Calculated properties

HfZrCN in P3m1 / optB88-vdW (remark: doubtful: it includes the strain energy of another functional's geometry) / ΔH_f: -1.4 eV per atom